DFT results

crystal & space group & theory & remark & structural energy difference relative to the Pbcn form [meV per atom] \\
\hline
anatase-type ZrO$_{2}$ & I4$_{1}$/amd, no. 141 & MACE-MPA-0 (machine-learned potential) & - & -7.94 \\
CO$_{2}$ & Fm$\bar{3}$m, no. 225 & r2SCAN & doubtful: it includes the strain energy of another functional's geometry & 3877 \\
rutile SnO$_{2}$ & P4$_{2}$/mnm, no. 136 & rigid-ion Morse (force field) & - & -21.98 \\